Simulation summary

Pd₄FeCr [P4/mmm, No. 123]
functional: DFT (r2SCAN)
resistivity × MFP, worst axis: 36.4 ×10⁻¹⁶ Ω m²

K3Sc3TiS8 [R-3m]
functional: DFT (r2SCAN)
effective mass of holes in the a–b plane: 0.46 mₑ
c-axis hole effective mass: 13 mₑ

AuYSrSe₂S [Cmcm, No. 63]
functional: DFT (r2SCAN)
atomic volume: 24.4 Å³/atom

Rh₃Li₃GeO₈ [R-3m, No. 166]
functional: DFT (r2SCAN)
theoretical VBM–CBM gap: 1.75 eV

Tb₂PmRb₃Te₆ [C2/m, No. 12]
functional: r²SCAN+rVV10 shifted to the HSE06 gap
RI (long-wavelength limit): 2.48
ε_inf: 6.14
refractive index at 589 nm: 2.78
Δn(λ → ∞): 0.161
refractive-index anisotropy at 589 nm: 0.296
photon energy at which the direct absorption coefficient reaches 1 μm⁻¹: 2.79 eV

Bi₂PdSr [Cmcm, No. 63]
functional: r²SCAN+rVV10
resistivity × MFP, worst axis: 52.6 ×10⁻¹⁶ Ω m²

Sn₂Ti₂ZnO₇ [C2/c, No. 15]
functional: r²SCAN+rVV10 shifted to the HSE06 gap
refractive index at 589 nm at 53° to the c axis: 2.09
refractive index at 589 nm for light polarized at 31° to a: 2.18
refractive index nb at 589 nm: 2.22

Zn₃IrBa [Pm-3m, No. 221]
functional: DFT (r2SCAN)
DOS at EF with SOC: 0.50 per eV per atom